Calculated properties

* cesium hydride [Pm-3m, No. 221], +1% (111) biaxial strain: GGA-PBEsol hole mass (harmonic mean over directions) 0.388 m_e, energy relative to the unstrained cell 0.332 meV/atom, mean in-plane stress, positive in tension 0.253 GPa
* Cs2SnF4I2 [I4/mmm, No. 139]: GGA-PBEsol hole mass (harmonic mean over directions) 1.414 m_e
* K2CdTiO4 [I-4, No. 82], [001], [110] shear strain component = +1.12%: r²SCAN (remark: doubtful) hole mass (harmonic mean over directions) 6.223 m_e
* Ba3MoO6 [C2/m, No. 12], [100], [010] shear strain component = +2.25%: GGA-PBEsol hole mass (harmonic mean over directions) 1.800 m_e, energy relative to the unstrained cell 0.190 meV/atom, shear stress 0.167 GPa
* Mg3VO4 [Cmmm, No. 65]: TASK (remark: doubtful) hole mass (harmonic mean over directions) 4.166 m_e
* chalcopyrite CuBSe2 [I-42d], +1% biaxial strain in the (100) plane, other dimensions held: GGA-PBEsol hole mass (harmonic mean over directions) 0.335 m_e, median energy of the optical transitions 4.401 eV, energy relative to the unstrained cell 2.187 meV/atom, mean in-plane stress, positive in tension 2.135 GPa
* Li2InBiCl6 [R-3, No. 148]: r²SCAN hole mass (harmonic mean over directions) 0.760 m_e
* RbPb2F5 [I4/mmm, No. 139]: r2SCAN+rVV10 hole mass (harmonic mean over directions) 1.172 m_e, shear modulus (Hill average) 20.81 GPa, Young's modulus (Hill average) 52.81 GPa, elastic constant C11 108.4 GPa, elastic constant C12 38.76 GPa
* barium zincate [P3_121, No. 152], under uniaxial strain of -1% in the [0001] direction: r²SCAN hole mass (harmonic mean over directions) 2.189 m_e, energy relative to the unstrained cell 0.480 meV/atom, uniaxial stress, positive in tension -0.871 GPa
* Ba2SrTi3O9 [Amm2, No. 38], -1.5% (010) biaxial strain: r²SCAN hole mass (harmonic mean over directions) 1.220 m_e
* C4H20B4Cl2N2O6 [P-1, No. 2], uniaxial ε_[010] = +2.4%, ε_⊥ = 0: HSE06+D3 (remark: doubtful) hole mass (harmonic mean over directions) 5.298 m_e
* Mg2P2O7 [P21/c], on the lattice of Fe2P2O7: r²SCAN hole mass (harmonic mean over directions) 3.180 m_e
* KBiSSe [Cm, No. 8]: GGA-PBEsol (remark: doubtful) hole mass (harmonic mean over directions) 1.589 m_e
* InGaSSe [Pmn2_1, No. 31], -2% (001) biaxial strain: GLLB-SC hole mass (harmonic mean over directions) 0.686 m_e
* Zr4Pt4SnGeSi2 [Pm, No. 6]: GGA-PBEsol hole mass (harmonic mean over directions) 0.494 m_e
* MgLa2GeO6 [R-3, No. 148], -3% (0001) biaxial strain: HSE (remark: doubtful) hole mass (harmonic mean over directions) 1.600 m_e
* RaMnTeO6 [P312, No. 149], at 4 GPa: SCAN hole mass (harmonic mean over directions) 2.425 m_e, largest spin moment on one atom 2.702 μB
* C4H6O2Te2 [P-1, No. 2]: GGA-PBEsol hole mass (harmonic mean over directions) 1.470 m_e
* tetragonal tungsten trioxide [P4/ncc, No. 130]: r²SCAN (remark: doubtful) hole mass (harmonic mean over directions) 1.764 m_e
* SnPtSSe3 [Cm, No. 8]: rev-vdW-DF2 hole mass (harmonic mean over directions) 0.271 m_e, median energy of the optical transitions 2.584 eV
* MnGeF4 [R-3m]: r2SCAN+rVV10 (remark: doubtful) hole mass (harmonic mean over directions) 3.487 m_e
* Mg2CdHgTe4 [I-4, No. 82]: GLLB-SC hole mass (harmonic mean over directions) 0.331 m_e
* gallium vanadate [C2/m, No. 12]: GGA-PBEsol hole mass (harmonic mean over directions) 2.274 m_e
* Sr2ScAuO6 [Fm-3m, No. 225], at 9 GPa: r²SCAN (remark: doubtful) hole mass (harmonic mean over directions) 2.153 m_e